{"compound": "normal Ge-Ge bond close to the Ge(001)/GeO2 interface in model 2", "system": "0.3 Å into the Ge from interface 1, at a site bonded to 3 Ge + 1 O, Fermi level at the VBM of Ge", "method": "r2SCAN meta-GGA", "remark": "one site in one model; not checked against measurements", "formation energy from the neutral site as built, charge +2 [eV]": 2.11, "formation energy from the neutral site as built, charge 0 [eV]": 0.00}